r2SCAN+rVV10 gives La4Sc4SeS [C2/m, #12] an electronic density of states near the Fermi level (within about 0.2 eV) of 1.704 states/eV per atom.